Computed values

## ordered Hf₀.₅Zr₀.₅O₂ in Pc, Ti–La complex (Ti_Hf–La_Zr), polar orthorhombic phase, Hf and Zr in alternate (001) planes, charge 0, spin 1/2, about C1 symmetry, nucleus: La with 8 O at 2.31 to 2.82 Å, part of the defect, 4.44 Å from the atom with the most spin
DD-PBE0 on HSE06 geometries results
remark: a lower, rearranged state exists; the isotropic part lacks core polarization
isotropic HFCC for lanthanum-139: 63.4 MHz
anisotropic ¹³⁹La hyperfine coupling constant b (A∥ = a + 2b): 26.9 MHz

## reconstructed alpha-cristobalite SiO₂(101) slab with NH₂, 3.7 HCl per nm² adsorbed, 1.63 nm^2 surface supercell
rev-vdW-DF2//r²SCAN+rVV10 results
remark: the surface is metastable, as it has a lower form
vacuum potential energy step change from the unmodified surface, relative to the deep-slab potential: 1.75 eV

## NbC in Fm3̄m, Sc dopant on a Nb site
r²SCAN results
Sc Bader charge: 1.70 e
local magnetic moment on Sc: 0 Bohr magnetons
trace of the relaxation volume tensor: 1.2 Å^3
d_min(Sc-C): 2.26 Å

## hydroxylated α-Al2O3(0001), with 15.3 bridging OH per nm², reaction O-H* + O-Zr(NEtMe)3* → (O)2Zr(NEtMe)2* + HNEtMe (later ligand exchange; following O-H* + Zr(NEtMe)4 → O-Zr(NEtMe)3* + HNEtMe; the grafted Zr is bonded to one O and two OH of the surface), 1.37 nm² cell
r²SCAN+rVV10 results
remark: this method missed its lab check on barriers
reaction barrier: 0.04 eV
reverse activation barrier Ea,r with respect to the adsorbed products: 0.27 eV

## F-covered Cu(100) at a coverage of 11.8 F atoms/nm², starting from the clean surface, reaction HF(g) → F(surface) + 1/2 H2(g), 1.01 nm^2 surface supercell
rev-vdW-DF2//r²SCAN+rVV10 results
remark: r2SCAN+rVV10 missed its lab check; a rebuilt layer, which a real surface needn't reach
mean reaction energy between zero coverage and this coverage: -0.03 eV

## H-atom loss on electron ionization of gaseous BH₂(NiPr₂) (products: BH(NiPr₂)⁺ + H + 2 e⁻)
B2GP-PLYP-D3(BJ)//ωB97X-D3(BJ) results
remark: not checked against measurements
reaction threshold energy from thermochemistry at 0 K: 10.19 eV

## In-Ga-Zn oxide (amorphous, 1:4:1 metal atomic ratio), O atom (of a hydroxyl; neighbours In at 2.16 Å (which has 6 O), In at 2.45 Å (6 O); H at 0.970 Å; 0.97 Å from the defect) at interstitial H (charge +1; as a hydroxyl; nearest metals In at 2.5 Å, In at 2.7 Å, Ga at 3.0 Å, In at 3.2 Å and In at 3.3 Å), 1 eV line broadening, absolute energy scale set by the measured peak of ZnO
r²SCAN with half a core hole results
remark: such values missed their lab check; a learned potential made the glass
E_onset (O K-edge, σ = 0.25 Mb): 532.93 eV
intensity-weighted mean energy of the O K-edge absorption (528–548 eV): 539.45 eV
O K-edge XAS peak position (1st of 4 peaks): 536.2 eV
O K-edge XAS peak position (peak 2 of 4): 537.7 eV
O K-edge photoabsorption peak location (no. 3 of 4): 539.9 eV
O K-edge XAS peak position (4th of 4 peaks): 547.5 eV

## gaseous CrO2(NMe2), name: (dimethylamido)dioxochromium
ωB97M-V//ωB97X-D3(BJ) results
remark: not checked against measurements
electron affinity E(optimized neutral) − E(optimized anion): 2.17 eV

## an N vacancy with added F near the interface of Al2O3 on GaN(0001), 6.2 Å into the GaN from interface 2, the N face, (000-1), of GaN against Al2O3
r²SCAN results
remark: one site in one model; shallow levels aren't counted
thermodynamically stable charge state for EF at the GaN valence band maximum: 2 e
stable defect charge state at EF = EC of GaN: 0.00 e

## reaction Al(CH3CH(CH2)CH3)3* → Al(CH3CH(CH2)CH3)2* + CH3CH(CH2)CH3* on Al/Cu-terminated θ-CuAl2(101)
r²SCAN+rVV10//rev-vdW-DF2 results
remark: this method puts whole depositions too far uphill
ΔE of reaction with adsorbates at infinite separation: -0.83 eV

## the fourth transition state in the aqueous oxidation of the Ge-Si bond of Ge(OH)F2-SiH3 (a cluster model of SiGe) by H2O2, 3 further explicit waters, etchant at 1 mol/L, multistep oxidation; at this point: 2 H transfers
B3LYP-D4/C-PCM results
Ge(central)–Si(leaving) bond length: 5.326 Å
abs(ν_imag): 452 cm⁻¹

## HfSiO₄ in I4₁/amd, Co dopant on a Hf site, charge 0, spin 5/2, about Cs symmetry, nucleus: O with 1 Si at 1.66 Å and 1 Hf at 2.15 Å, 2.78 Å from the atom with the most spin
PBEsol on HSE06 geometries results
isotropic ¹⁷O hyperfine constant A_iso: -3.86 MHz
anisotropic part b of the ¹⁷O hyperfine interaction (A∥ = a_iso + 2b): -12.7 MHz
¹⁷O NQCC: -5.38 MHz
atomic spin population (Voronoi partitioning): 0.409 electrons

## otherwise H-terminated 3C-SiC(001)-(2×1) surface, reaction H(g) + CH3* → CH4(g) (abstraction by a radical) at a surface Si atom, neighbouring Si site occupied by H, cell area 1.52 nm²
transition-state theory on r²SCAN+rVV10 results
remark: this method missed its lab check on barriers; a higher saddle may lie on the way
log rate (base 10, s⁻¹ per free site) with the gas at 1 Torr as the initial state, at 1100 °C: 2.7
log rate (base 10, s⁻¹ per free site) with the gas at 1 Torr as the initial state, at 1350 °C: 3.1
log rate (base 10, s⁻¹ per free site) with the gas at 1 Torr as the initial state, at 1600 °C: 3.5

## Li-Ta co-doped wurtzite GaN with 4.17% Li and 4.17% Ta on the cation sites, zero stress, one Ga₄₄Li₂Ta₂N₄₈ special quasirandom structure (SQS)
LDA results
remark: the same calculation in r2SCAN+rVV10 missed its lab check
ε∞ perpendicular to c: 5.82
ε∞,∥: 6.05

## transition state of the gas-phase protolysis MnCp2 + HI → MnCpI + CpH, sextet path
ωB97X-D3(BJ) results
imaginary-mode wavenumber (magnitude): 59 cm⁻¹
total Hirshfeld charge of the reactant 1 fragment: -0.09 e
net spin population (α − β) on the first reactant moiety: 4.93

## In-Ga-Zn oxide (amorphous, 3:2:1 metal atomic ratio), O atom (bonded to 3 In and 1 Ga; 3.09 Å from the defect) (the higher in shift of 2 such) at interstitial H (charge +1; as a hydroxyl; nearest metals Ga at 2.4 Å, In at 2.6 Å, Ga at 2.7 Å, Ga at 3.1 Å and Ga at 3.2 Å)
r²SCAN results
remark: not checked against measurements; a learned potential made the glass; includes a lasting rearrangement of the glass; without the cell's charged background, about 0.2 eV higher per unit of positive charge; with the core hole its sign may differ
initial-state contribution to the O 1s binding energy shift from the average over O atoms in the defect-free film: 0.19 eV
ΔEB(O 1s, initial state) with respect to the same site in the defect-free cell: 0.04 eV

## gaseous Rh(NMe2)3, name: tris(dimethylamido)rhodium
binary-encounter-Bethe (BEB) theory on G0W0 levels//ωB97X-D3(BJ) results
remark: not checked against measurements
total electron-impact ionization cross section at 8 eV: 0.362 Å²
total electron-impact ionization cross section at 10 eV: 2.06 Å²
total electron-impact ionization cross section at 12 eV: 3.88 Å²
total electron-impact ionization cross section at 15 eV: 7.46 Å²
total electron-impact ionization cross section at 20 eV: 15.0 Å²
total electron-impact ionization cross section at 30 eV: 25.4 Å²

## ScAl7N8 in Cm, Br on N's site, an ordered alloy, on the 2a site with 4 Al neighbours at a mean 1.94 Å
r²SCAN with HSE06 band edges + a polaron self-interaction correction results
remark: the host's gap may be too narrow
trap level Et − Ev (+1/+2): 4.54 eV
trap depth Ec − Et (+1/+2): 0.80 eV

## polar orthorhombic Hf₀.₅Zr₀.₅O₂(001) thin film (space group Pca2_1) with silicon-terminated CoSi₂(001) top and bottom electrodes shorted together, 8 cation planes thick, ordered alloy, fluorite-type CoSi2 strained to fit the film, abrupt single-domain model, polarization counted from cubic fluorite, with 1/2 H added for each outermost cation at its top interface
r²SCAN+rVV10 results
remark: not checked against measurements; the electrode is strained by up to 5.1%
difference in electron barrier height averaged over both contacts (upward minus downward polarisation): -0.23 eV
energy difference between polarization states (up minus down): 0.55 J/m2
bias VTE on the top electrode for degenerate ±P states (linear approximation): -0.52 V

## rutile GeO₂, H–As complex (Hᵢ–As_Ge), charge 0, C1 symmetry, local vibrational mode: the highest of 2, mainly a stretch of O-H
r²SCAN results
wave number within the harmonic approximation: 3413 cm⁻¹
harmonic LVM frequency ω after D-for-H substitution at the defect: 2484 cm⁻¹
¹⁸O-labelled mode wavenumber in the harmonic approximation (label replacing one ¹⁶O at 0.98 Å from the H of the defect): 3402 cm⁻¹

## bare Cu2O(111), C atom (bonded to H and 2 O) of intact adsorbed HCOOH, coverage 0.81 per nm²
r²SCAN ΔSCF on r²SCAN+rVV10 geometries results
remark: not checked against measurements; another termination may be more stable; the surface is metastable, as it has a lower form; partly dissociated, with a bond stretched by over 18%; includes a rearrangement of the slab
initial-state contribution to the C 1s core-level shift relative to C bonded to H and 2 O in gaseous HCOOH: 0.75 eV

## clean C54-TiSi₂(001), C atom (bonded to 3 H and N; one of 6 alike) of intact adsorbed ZrCp(NMe2)3, surface coverage 0.64 nm⁻²
r²SCAN ΔSCF on r²SCAN+rVV10 geometries results
remark: not checked against measurements; the thin slab distorts; the surface is metastable, as it has a lower form; at best metastable, as a reacted form is lower
C 1s XPS chemical shift vs. C bonded to 3 H and N in gas-phase CpZr[N(CH3)2]3 (adsorbate-free surface work function added): -1.12 eV
initial-state part of the C 1s shift (relative to C bonded to 3 H and N in gaseous ZrCp(NMe2)3, after adding the adsorbate-free surface's work function): 0.93 eV
final-state (screening) part of the C 1s shift (relative to C bonded to 3 H and N in gaseous ZrCp(NMe2)3, after adding the adsorbate-free surface's work function): -2.05 eV

## o-HfO₂ in Pca2₁, vacancy–Sc complex (V_O–Sc_Hf), lowest-energy configuration for each charge state
r²SCAN results
remark: not checked against measurements
V_rel (q = +1, EF = VBM): 0.4 Å^3
relaxation volume ΔV_rel of the +1 charge state, Fermi energy at the conduction band edge: 2.2 Å^3
∂E^f/∂ε_biax, (001) plane, tensile ε > 0, q = +1, EF = VBM: 43 meV/%
rate of change of formation energy with axial tensile strain, stress applied along [100] only, charge +1, electron chemical potential at the valence band maximum: 9 meV/%

## In-Ga-Zn oxide (amorphous, 2:1:1 metal atomic ratio), nearest metal to an H on metal at an O vacancy holding one H (charge +1)
HSE06 on r²SCAN geometries results
remark: such values missed their lab check; a learned potential made the glass; some sites include a lasting rearrangement of the glass
average absolute value of e²qQ/h (C_Q) for ⁶⁷Zn at 7 such sites occupied by zinc: 21.8 MHz
lowest absolute value of C_Q(⁶⁷Zn) across 7 Zn-occupied sites: 16.3 MHz
highest absolute value of C_Q(⁶⁷Zn) across 7 Zn-occupied sites: 33.2 MHz
standard deviation (1σ) of the magnitude of the ⁶⁷Zn quadrupolar coupling constant C_Q over 7 Zn sites: 5.5 MHz
mean magnitude of the nuclear quadrupole coupling constant C_Q of ⁶⁷Zn over the 4 sites bonded to 3 O and 1 H: 18.6 MHz
mean magnitude of the nuclear quadrupole coupling constant C_Q of ⁶⁷Zn over the 3 sites bonded to 4 O and 1 H: 26.1 MHz